First-principles data

With PBE, we obtain for Cu (Fm-3m) (+2.4% uniaxial strain along [111], other dimensions held) a density of states within about 0.2 eV of the Fermi level of 0.295 states/eV per atom, a mean Fermi velocity of 10.95 10⁵ m/s, an energy relative to the unstrained cell of 4.882 meV/atom and a uniaxial stress, positive in tension of 4.950 GPa.
With PBE, we obtain for ordered Nb0.5Ta0.5P (P-6m2, no. 187) (remark: doubtful) a density of states within about 0.2 eV of the Fermi level of 0.175 states/eV per atom.
With PBEsol, we obtain for ordered Ti0.5Zr0.5N (P4/mmm, no. 123) a density of states within about 0.2 eV of the Fermi level of 0.412 states/eV per atom, a mean Fermi velocity of 7.319 10⁵ m/s, a shear modulus (Hill average) of 176.7 GPa, a Young's modulus (Hill average) of 436.9 GPa, an elastic constant C11 of 497.5 GPa and an elastic constant C12 of 206.5 GPa.
With PBEsol, we obtain for hexagonal close-packed magnesium a density of states within about 0.2 eV of the Fermi level of 0.434 states/eV per atom, a Drude plasma energy (mean over directions) of 7.777 eV, a Drude plasma energy (in the basal plane) of 7.600 eV, a Drude plasma energy (along c) of 8.118 eV, a resistivity times mean free path, ρλ (mean over directions) of 9.356 10⁻¹⁶ Ω m² and a resistivity times mean free path, ρλ (in the basal plane) of 9.639 10⁻¹⁶ Ω m².
Calculations on TaPd3 (Pm-3m, no. 221) with PBEsol yield a density of states within about 0.2 eV of the Fermi level of 1.597 states/eV per atom, a mean Fermi velocity of 2.114 10⁵ m/s, a shear modulus (Hill average) of 58.78 GPa, a Young's modulus (Hill average) of 162.7 GPa, an elastic constant C11 of 318.0 GPa and an elastic constant C12 of 191.9 GPa.
With PBEsol, we obtain for PbCdTe2 (R-3m, no. 166) (remark: doubtful) a density of states within about 0.2 eV of the Fermi level of 0.126 states/eV per atom.
Calculations on NbMoS2Se2 (P3m1, no. 156) with PBEsol yield a density of states within about 0.2 eV of the Fermi level of 0.469 states/eV per atom.
Calculations on ordered PtIn1.5Ga0.5 (P-4m2, no. 115) ([100] axis strained by +2%, remaining dimensions unchanged) with PBE yield a density of states within about 0.2 eV of the Fermi level of 0.424 states/eV per atom, an energy relative to the unstrained cell of 2.826 meV/atom and a uniaxial stress, positive in tension of 2.386 GPa.
With RPBE, we obtain for CoCu3 (Pmmm, no. 47) a density of states within about 0.2 eV of the Fermi level of 0.826 states/eV per atom, a mean Fermi velocity of 3.097 10⁵ m/s, a spin polarisation near the Fermi level of -62.55 % and a largest spin moment on one atom of 1.487 μB.
Calculations on Ru3Co2Ni (P-3m1, no. 164) with optB86b-vdW yield a density of states within about 0.2 eV of the Fermi level of 1.346 states/eV per atom, a spin polarisation near the Fermi level of -3.67 % and a largest spin moment on one atom of 0.890 μB.
With PBE, we obtain for C11b HfPd2 (ε_biax = +0.8% in the (001) plane) a density of states within about 0.2 eV of the Fermi level of 0.605 states/eV per atom, a mean Fermi velocity of 4.198 10⁵ m/s, an energy relative to the unstrained cell of 1.396 meV/atom and a mean in-plane stress, positive in tension of 1.932 GPa.
With PBEsol, we obtain for PbSi4C4Sn (P3m1, no. 156) a density of states within about 0.2 eV of the Fermi level of 0.185 states/eV per atom.